First-principles data

crystal & case & functional & remark & A$_{iso}$(¹⁷⁷Hf) [MHz] & dipolar ¹⁷⁷Hf hyperfine coupling constant T (A∥ = a$_{iso}$ + 2T) [MHz] \\
\hline
m-HfO$_2$ & Ni interstitial (Ni$_{\mathrm{i}}$), charge +1, spin 1/2, about Ci symmetry, nucleus: Hf with 7 O at 2.05 to 2.22 Å, 2.93 Å from the atom with the most spin, mean of 2 alike & r2SCAN on HSE06 geometries & hardly checked against measurements for such a metal; the isotropic part lacks core polarization & -2.03 & -0.06 \\